DFT results

HSE06 hybrid DFT gives AgCuGa2Se4 [I-4, #82] a calculated minimum vertical gap between the valence and conduction bands of 1.31 eV.
r2SCAN meta-GGA gives ScTaTcIr [Pmma, #51] a volume per atom of 16.3 A^3/atom.
r2SCAN+rVV10 predicts that In2Te3S2 [Cmc21, #36] has a total magnetic moment per atom of 0.00 μB per atom.
r2SCAN meta-GGA predicts that Cs2SrGeO4 [P21/m] has a heat of formation of -2.21 eV per atom.
r2SCAN meta-GGA gives scheelite-type sodium perrhenate a high-frequency dielectric constant of 3.02.
r2SCAN meta-GGA gives KBi2CuS4 [C2/m, #12] a r2SCAN-calculated ε_inf of 8.39.
r2SCAN+rVV10 gives Sn2SeS [Pmn21, #31] a total magnetic moment per atom of 0.00 μB per atom.
r2SCAN+rVV10 predicts that CaBiS2Cl [C2/m, #12] has a mass density of 4.45 g/cc, a signed distance to the hull of all other phases (positive above) of 21 meV per atom and an atomization energy per atom of 3.99 eV per atom.
r2SCAN+rVV10 predicts that MnCrTe2 [P42/mmc] has a heat of formation of -0.31 eV per atom.
r2SCAN meta-GGA predicts that Ca2As [R-3m, #166] has a volume per atom of 36.9 A^3/atom.
r2SCAN meta-GGA predicts that palladium phosphide sulfide (PdPS) [Pbcn, #60] has a high-frequency dielectric constant of 11.41, a frequency of the lowest Γ-point optical mode of 14 cm^-1 and a highest zone-centre phonon wavenumber with the longitudinal-optical (LO) correction of 488 cm^-1.
derived from VASP (r2SCAN) and from harmonic phonons (PBEsol) gives TbFe2C2 [I4/mmm, #139] a ρc_v (PBEsol, harmonic, 298 K) of 2.83 MJ/(m³·K).